DFT results

TaSnSi2CGe3 in Cm; DFT-PBEsol; Debye temperature Θ$_{D}$ from the average sound velocity: 255.6 K